First-principles data

Formula, Symmetry, Case, Method, Remark, Result
the reaction CHOH* → CH* + OH* on Rh(211), -, -, harmonic transition-state theory on rev-vdW-DF2, this method missed its lab check on barriers, "log₁₀ of the forward rate constant kf (s⁻¹) at 200 °C 2.7; log₁₀ of the forward rate constant kf (s⁻¹) at 300 °C 4.4; log₁₀ of the forward rate constant kf (s⁻¹) at 400 °C 5.7; log10 kb (s⁻¹ per site, unit coverages) at 300 °C -2.9"
substitutional N at the O site in low-density amorphous InGaZnO4 (ρ = 5.24 g/cm³), -, "charge -1, as a nitride ion, with N bonded to Ga at 1.79 Å, Ga at 1.84 Å, Zn at 1.88 Å", r²SCAN, a learned potential made the glass, highest harmonic vibrational frequency of the defect atoms (host fixed) 859 cm^-1; Bader partial charge on that nitrogen -1.58 e
two-atom system of uncharged H and Li in free space, -, "lowest electronic state found, classical scattering by the repulsive part of the potential, H striking Li at rest, by laboratory energy", scalar-relativistic r²SCAN, not checked against measurements, elastic stopping cross section at 115 eV 5.43 eV Å²; elastic stopping cross section at 344 eV 4.34 eV Å²
diffusion of the Al vacancy along the (211) twin boundary in θ-CuAl2, -, -, r²SCAN, not checked against measurements, "migration energy along [01-1] 0.68 eV; in-plane migration barrier perpendicular to [01-1] 0.68 eV; lowest-direction migration energy relative to bulk 0.12 eV; migration barrier in the easiest direction minus the bulk's, plus the segregation energy -0.44 eV"
cubic boron arsenide, F-43m, "As-site vacancy (VAs), in its lowest form at each charge", HSE, the same atoms are lower as another defect; the spin is unsure; not checked against measurements, "CTL (0/-1) referenced to the valence band edge, cell volume changed hydrostatically by -1.5% 1.106 eV; CTL (0/-1) referenced to the valence band edge, cell volume changed hydrostatically by +1.5% 1.110 eV; charge transition level ε(0/-1) relative to the VBM at -2% biaxial strain in the (001) plane, most favorable defect orientation 0.972 eV; charge transition level ε(0/-1) relative to the VBM at +2% biaxial strain in the (001) plane, most favorable defect orientation 0.882 eV; CTL (0/-1) from the valence band edge at -1% strain, [110] uniaxial loading, most favourable orientation 1.047 eV; CTL (0/-1) from the valence band edge at +1% strain, [110] uniaxial loading, most favourable orientation 1.084 eV"
"tetragonal (P42/nmc) phase of Hf0.5Zr0.5O2 doped with Cd on 9.38% of cation sites, with 4.69% of the O sites vacant for charge compensation", -, "stress-free, one quasi-random Zr15Hf14Cd3O61 cell", HSE06 on r²SCAN+rVV10 geometries, "the same calculation in r2SCAN+rVV10 missed its lab check; the polar phase is strongly distorted; a more distorted form of the stress-free polar phase is lower; the tetragonal cell is distorted, and is tetragonal only on average", ΔE relative to the polar Pca2_1 phase -46.3 meV per formula unit
interstitial W inside the layer in free-standing monolayer WSe2 (2H) under 2% biaxial compression, -, -, rev-vdW-DF2, the same atoms are lower as another defect; such values missed their lab check, trap level Et − Ev (2+/+) -0.48 eV; trap depth Ec − Et (2+/+) 2.03 eV; vacuum-referenced (+2/+1) charge transition level -5.72 eV; trap level Et − Ev (+/0) 0.00 eV; trap depth Ec − Et (+/0) 1.55 eV; vacuum-referenced (+1/0) charge transition level -5.24 eV
the CsCl-type RuAl(110) / 4 atomic planes of hcp Ru(0001) / CsCl-type RuAl(110) junction, -, "listed from the bottom up, matched at 5:10:5 surface cells, strained by up to 3.2%, close-packed rows parallel", PBEsol + Landauer transport, the same calculation in r2SCAN missed its lab check on sharp joins of pure metals; an idealized interface, RA product 2.00 fΩ m²; R̄ 73.2 %; Landauer–Büttiker conductance per unit area 0.3665 ×10¹⁵ S/m²
the gas-phase reaction Ta(OMe)5 + HF → TaF(OMe)4 + MeOH, -, -, CCSD(T)//PBE0-D3(BJ), not checked against measurements, reaction enthalpy at 298 K -39.7 kJ mol⁻¹
non-crystalline HfO2 with 6.7 surface OH groups per square nanometer, -, "reaction [C6H6N]* + Hf(OtBu)4 → OtBu* + [C6H6N]Hf(OtBu)3 (Hf(OtBu)4 = tetrakis(tert-butoxo)hafnium) at a full inhibitor layer of aniline (bound by aniline + OH* → C6H6N* + H2O; 4.2 per nm²), less one molecule per cell,, 1.19 nm² cell, gas at 10 Pa", transition-state theory on ωB97M-V//r²SCAN+rVV10, not checked against measurements; an unconfirmed saddle; crowded by its periodic images; one patch of a glass that a learned potential made; with estimated vibrations, "common logarithm of the net per-site reaction rate in s⁻¹ at 150 °C, competition from other reactions ignored -8.6; common logarithm of the net per-site reaction rate in s⁻¹ at 250 °C, competition from other reactions ignored -8.1; common logarithm of the net per-site reaction rate in s⁻¹ at 350 °C, competition from other reactions ignored -7.8"
non-crystalline SiO2 with 4.1 surface OH groups per square nanometer, -, "reaction [CHO2]* + HfCp(NMe2)3 → NMe2* + [CHO2]Hf(C5H5)(NMe2)2 (HfCp(NMe2)3 = (cyclopentadienyl)tris(dimethylamido)hafnium) at a full inhibitor layer of HCOOH (bound by HCOOH + OH* → CHO2* + H2O; 4.1 per nm²), less one molecule per cell,, 1.45 nm² cell", HSE06-D3(BJ)//r²SCAN+rVV10, "not checked against measurements; from a constrained structure, not a true saddle; one patch of a glass that a learned potential made; the slab has a lower form", transition-state energy relative to the separated reactants -0.23 eV; Ea from the adsorbed state 0.80 eV
diamond-cubic germanium, Fd-3m, Be substitutional (BeGe), DD-RSH-CAM, a further charge may be stable; this method missed its lab check, most positive stable charge state 0.00 e; lowest stable charge state -2 e
"cation–anion codoped Pca2₁ HfO2 (La on 12.5% of cation sites, F on 6.25% of anion sites)", -, "stress-free, one quasi-random Hf28La4O60F4 cell, uniform polarization reversal through the tetragonal structure", DFT-LDA, the same calculation in r2SCAN+rVV10 missed its lab check; the tetragonal structure is distorted; real films switch at far lower fields, intrinsic Ec from the steepest slope of the path (forward) 18.3 MV/cm; intrinsic Ec from the steepest slope of the path (backward) 11.8 MV/cm
the gas-phase dissociative ionization e⁻ + GeMeI3 → GeMeI2⁺ + I + 2 e⁻, -, -, PBE0-D3(BJ)//ωB97X-D3(BJ), not checked against measurements, "Eth (thermochemical, 0 K) 9.82 eV"
reaction CHCHC* → C2H2* + C* on Ni/Si-terminated NiSi(010) (axes b < a < c), -, -, rev-vdW-DF2, not checked against measurements, "reaction energy relative to isolated adsorbed species, without coadsorbate interactions 0.48 eV"
amorphous In-Ga-Zn oxide (In:Ga:Zn = 5:1:3), -, "O atom (bonded to 3 In; 3.19 Å from the defect) at interstitial H (charge -1; as a hydroxyl; nearest metals Zn at 2.4 Å, Ga at 2.5 Å, In at 2.6 Å, In at 2.7 Å and In at 2.8 Å)", r²SCAN, "not checked against measurements; a learned potential made the glass; metals trap two of the electrons, and in HSE06 such forms are almost never as stable as charge +1; without the cell's charged background, about 0.2 eV higher per unit of positive charge; with the core hole its sign may differ", O 1s XPS binding energy shift (initial-state approximation) referenced to the mean of all O sites in the defect-free film -0.71 eV; initial-state O 1s core-level shift (CLS) from the same atom's binding energy in the pristine structure -0.35 eV